First-principles data

We ran DFT (r2SCAN) on SmRu2CP (space group Cmcm) and found that its unscreened Drude plasma energy is 3.16 eV, its lowest bare plasma energy over all polarisations is 2.38 eV, its position of the lowest plasmon resonance is 18.99 eV, its solar absorptivity of the opaque material is 47 %, its luminous transmittance of a 10 nm thick film is 24 % and its hyperbolic window width is 0.02 eV.
We ran DFT (r2SCAN) on tetragonal Heusler Pt2MnGa and found that its unscreened Drude plasma energy is 6.05 eV, its lowest bare plasma energy over all polarisations is 4.68 eV, its solar absorptivity of the opaque material is 42 %, its luminous transmittance of a 10 nm thick film is 28 %, its hyperbolic window width is 0.00 eV and its mean imaginary dielectric constant ε₂ due to interband transitions at wavelengths of 800 to 2500 nm is 18.